crystal  symmetry  theory  ΔEf [eV/atom]
PdPt2In3  P-3m1  DFT-HSE06  -0.64
Sc3Pt2  P-3m1  DFT-r2SCAN  -1.18